Calculated properties

| Compound | Space group | Theory | Reflectance at a wavelength of 450 nm [%] | Reflectance at a wavelength of 550 nm [%] | Reflectance at a wavelength of 633 nm [%] | Reflectance at a wavelength of 650 nm [%] |
|---|---|---|---|---|---|---|
| hexagonal intermetallic Ta2FeGa3 | No. 194 | r²SCAN | 49 | 49 | 50 | 50 |